First-principles data

* S substituting for Si at the Σ9 (221)[1-10] symmetric tilt grain boundary in fluorite CoSi2, 2.36 solute atoms per nm²: r2SCAN min. S-Co interatomic distance, d_min 2.14 Å, min. S-Si interatomic distance, d_min 2.22 Å, Bader charge of the S solute -0.92 e, extra boundary-normal displacement of the grains compared with the clean boundary (positive = expansion) 0.01 Å